DFT results

## HfNbO4 (Pc)
PBE results
mean distance from the Nb site to its 5 nearest neighbours: 2.086 Å

## monoclinic Nb6C5 (C2/m)
PBE results
mean distance from the Nb site to its 5 nearest neighbours: 2.216 Å